We ran PET-MAD-S 1.6 (machine-learned potential) on Hf5C2N3 [No. 166] and found that its lowest optical-branch frequency at the BZ center (negative for an imaginary mode) is 72.61 1/cm.
When Na2AuScF6 [Fm-3m] is calculated with PBEsol, the formation energy per atom is -2.51 eV per atom.